First-principles data

* Zr2HfTaGe4 (Pmmm), -0.5% biaxial strain in the (010) plane: DFT (PBE) unit-cell parameter a 3.876 Å, lattice parameter b 4.994 Å, c lattice constant 7.643 Å, crystallographic density D_x 9.343 g/cm³, ⟨d_NN⟩ 2.713 Å, d_min(Zr–first shell) 2.715 Å
* ordered MoS0.5SeTe0.5 (Pm): DFT (LDA) (remark: doubtful: it includes the strain energy of another functional's geometry) ΔH_f -0.69 eV per atom